DFT results

Q: What does DFT-r2SCAN give for Pd21Rh3Y8 (P-6m2)?
A: The magnetic moment is 0.00 μB/atom.

Q: What does DFT-r2SCAN give for the (001) surface plane of GaCu4NiSr2Ba2 (P2_1/m) (non-spin-polarized)?
A: The workfunction is 2.30 eV.

Task: estimate the DFT-r2SCAN result for Sc2TeS2 (Immm).
Answer: bulk modulus K 55 GPa

Task: estimate the DFT-r2SCAN result for the (10-10) surface plane of Pd9Ni3Hf4 (P-6m2) (non-spin-polarized).
Answer: specific surface energy 2.02 J/m²

Q: What does r2SCAN+U give for V2Cr2AlLiO8 (C222_1)?
A: The cell volume per atom is 10.0 Å3/atom.

Q: What does HSEsol give for Cs17Pr18AuS36 (Amm2)?
A: The D_calc is 4.58 g/cm^3 and the E_hull (compound itself excluded from the hull) is 21 meV/atom.

Q: What does DFT-HSE06 give for PbLu5Y6O18 (P1)?
A: The computed band gap is 2.25 eV.

Q: What does DFT-r2SCAN give for Zr28CsSe30 (P-6)?
A: The formation energy from the elements is -1.54 eV/atom.